| crystal | symmetry | theory | formation energy per atom [eV/atom] |
|---|---|---|---|
| Ta₂NbRh | Fm3̄m | r2SCAN | -0.3 |